{"compound": "clean GaN(000-1)-(2×2) surface with Ga adatoms", "system": "reaction GeH4(g) → GeH3* + H* (dissociative adsorption; GeH3 goes to the Ga adatom and H to the N rest atom) at an adatom and the nearest rest atom (bare Ga and bare N), 1.05 nm² surface cell", "method": "r2SCAN+rVV10", "interatomic distance of the newly created Ge-Ga bond in the reaction product [angstrom]": 2.40, "interatomic distance of the newly created H-N bond in the reaction product [angstrom]": 1.02}